Computed values

Task: estimate the DFT-r2SCAN result for tetragonal LiAl₅S₈ [I-4m2].
Answer: R(58.4 nm) from TDDFT 7 %, R(30.4 nm) from TDDFT 0.18 %, TDDFT absorption depth at 58.4 nm 25.1 nm and TDDFT absorption depth at 30.4 nm 464.6 nm

Q: What does HSEsol give for Ge2Si [P43212]?
A: The magnetic moment is 0.00 μ_B/atom.